Simulation summary

* In-Ga-Zn oxide (amorphous, 1:1:2 metal atomic ratio), O atom (bonded to 2 In and 1 Zn; 3.86 Å from the defect) at an O vacancy holding one H (charge +1; as H on metal; the missing O was bonded to 1 In, 1 Ga and 2 Zn; nearest metals Zn at 1.6 Å, In at 2.0 Å, Ga at 2.5 Å, Zn at 3.1 Å and Zn at 3.3 Å): DFT-r2SCAN (remark: such values missed their lab check; a learned potential made the glass; includes a lasting rearrangement of the glass) oxygen-17 quadrupolar coupling C_Q 4.33 MHz, electric field gradient asymmetry parameter 0.17
* low-density non-crystalline InGaZnO4 (mass density 4.75 g/cm³), O atom (bonded to 2 In and 1 Ga; 3.33 Å from the defect) at an O vacancy (charge +2; the missing O was bonded to 1 In, 1 Ga and 1 Zn; nearest metals In at 2.4 Å, Zn at 2.5 Å, Ga at 3.0 Å, Ga at 3.4 Å and Zn at 3.8 Å): LAK on r2SCAN geometries (remark: such values missed their lab check; a learned potential made the glass; includes a lasting rearrangement of the glass) oxygen-17 quadrupolar coupling C_Q 4.78 MHz
* amorphous In-Ga-Zn oxide (In:Ga:Zn = 1:3:2), O atom (bonded to 1 Ga and 2 Zn at 1.82 to 2.05 Å), defect-free, quenched sample 3: LAK on r2SCAN geometries (remark: such values missed their lab check; a learned potential made the glass) oxygen-17 quadrupolar coupling C_Q 4.33 MHz
* In-Ga-Zn oxide (amorphous, 4:2:3 metal atomic ratio), O atom (bonded to 2 Ga and 1 Zn at 1.83 to 1.96 Å), quenched, defect-free, sample ID 2: HSE06 on r2SCAN geometries (remark: such values missed their lab check; a learned potential made the glass) oxygen-17 quadrupolar coupling C_Q 5.85 MHz
* amorphous Ga-Zn-O with Ga:Zn = 2:1, O atom (bonded to 2 Ga and 1 Zn; 3.42 Å from the defect) at interstitial H (charge -1; as H on metal; nearest metals Ga at 1.7 Å, Ga at 1.8 Å, Ga at 3.2 Å, Ga at 3.3 Å and Ga at 3.6 Å): HSE06 on r2SCAN geometries (remark: such values missed their lab check; a learned potential made the glass; usually not the lowest form at this charge; includes a lasting rearrangement of the glass) oxygen-17 quadrupolar coupling C_Q 4.27 MHz
* In-Ga-Zn oxide (amorphous, 2:1:1 metal atomic ratio), O atom (bonded to 2 In and 1 Ga; 2.16 Å from the defect) at interstitial H (charge +1; as a hydroxyl; nearest metals Zn at 2.6 Å, In at 2.6 Å, In at 2.6 Å, Zn at 3.0 Å and Ga at 3.0 Å): LAK on r2SCAN geometries (remark: such values missed their lab check; a learned potential made the glass) oxygen-17 quadrupolar coupling C_Q 3.98 MHz
* amorphous In-Ga-Zn oxide (In:Ga:Zn = 4:1:1), O atom (of a hydroxyl; neighbours Ga at 2.00 Å (which has 6 O), In at 2.18 Å (6 O), In at 2.51 Å (6 O); H at 0.993 Å; 0.99 Å from the defect) at interstitial H (charge +1; as a hydroxyl; nearest metals Ga at 2.4 Å, In at 2.6 Å, In at 2.6 Å, In at 2.9 Å and Ga at 3.2 Å): LAK on r2SCAN geometries (remark: such values missed their lab check; a learned potential made the glass) oxygen-17 quadrupolar coupling C_Q -4.94 MHz, electric field gradient asymmetry parameter 0.01
* In-Ga-Zn oxide (amorphous, 2:2:1 metal atomic ratio), O atom (bonded to 3 In and 1 Zn at 1.93 to 2.27 Å), quenched, defect-free, sample ID 3: DFT-r2SCAN (remark: such values missed their lab check; a learned potential made the glass) oxygen-17 quadrupolar coupling C_Q 1.50 MHz, electric field gradient asymmetry parameter 0.40